Simulation summary

Compound	Space group	Theory	Result
MgZrO$_3$	#161	DFT-r2SCAN	electrons per atom (filled shells, Zr 4d) 1.8; band centre from the valence band top (filled shells, Zr 4d) -2.64 eV; electrons per atom (filled shells, O 2p) 5.1; band centre from the valence band top (filled shells, O 2p) -1.55 eV
Sn(SCN)$_2$	#2	r²SCAN+rVV10	electrons per atom (filled shells, N 2p) 3.7; band centre from the valence band top (filled shells, N 2p) -4.34 eV; electrons per atom (filled shells, S 3p) 4.2; band centre from the valence band top (filled shells, S 3p) -2.85 eV
LiUO2(BO3)	P21/c	DFT-r2SCAN	electrons per atom (filled shells, U 6d) 1.7; band centre from the valence band top (filled shells, U 6d) -3.42 eV; electrons per atom (filled shells, U 5f) 2.5; band centre from the valence band top (filled shells, U 5f) -1.85 eV; electrons per atom (filled shells, B 2p) 1.0; band centre from the valence band top (filled shells, B 2p) -4.28 eV
trigonal AlPaGeO6	#163	DFT-r2SCAN	electrons per atom (filled shells, Al 3p) 0.6; band centre from the valence band top (filled shells, Al 3p) -3.67 eV; electrons per atom (filled shells, Pa 6d) 1.5; band centre from the valence band top (filled shells, Pa 6d) -3.46 eV; electrons per atom (filled shells, Pa 5f) 1.4; band centre from the valence band top (filled shells, Pa 5f) -1.92 eV